First-principles data

| Crystal | Case | Method | Remark | Reaction barrier measured from the adsorbed reactant [eV] | E_TS − E(gas-phase reactant) [eV] | Transition-state energy relative to that on the clean surface, both referenced to the gas phase [eV] |
|---|---|---|---|---|---|---|
| the reaction Rh(CH2CHCHCH2)(Cp)* → Rh(cyclo[CCHCHCHCH])(CH2CHCHCH2)* + H* on Rh(211) precovered with 7.9 O per nm² | 1.78 nm² cell | r²SCAN+rVV10//rev-vdW-DF2 | the same calculation in rev-vdW-DF2 missed its lab check on clean surfaces' barriers; the surface itself rearranges; the layer rearranges into a higher form than its reference, and a lower one may exist; the slab's lower magnetic state isn't used | 0.75 | -1.57 | 2.30 |